Calculated properties

a-SiO2 with an OH site density of 4.1 sites/nm², bis(ethylcyclopentadienyl)ruthenium adsorbed on a full inhibitor layer of dichlorodimethylsilane (bound by SiMe2Cl2 + H* → SiC2H6Cl* + HCl; 2.8 per nm²), surface cell area 1.45 nm² / transition-state theory on rev-vdW-DF2//r²SCAN+rVV10 (remark: not checked against measurements; one patch of a glass that a learned potential made; the slab has a lower form; with estimated vibrations) / log10 of the rate constant of molecular desorption in s⁻¹ (150 °C) 12.9
clean (0001) surface of ruthenium, bis(ethylcyclopentadienyl)ruthenium adsorbed on a full inhibitor layer of diethyl disulfide (bound by Et2S2 → 2 C2H5S*; 2.5 per nm²), surface cell area 1.57 nm² / transition-state theory on optB88-vdW//r²SCAN+rVV10 (remark: not checked against measurements; with estimated vibrations) / log10 of the rate constant of molecular desorption in s⁻¹ (150 °C) 10.8 / log10 of the rate constant of molecular desorption in s⁻¹ (250 °C) 12.3